With DFT-r2SCAN, we obtain for a neutral Ni-on-Cu antisite (next to 8 Co, 2 Cu and 2 Ni) in Co5Ni3Cu2 [Pm] (40-atom cell, from the pure elements) a formation enthalpy of -0.40 eV.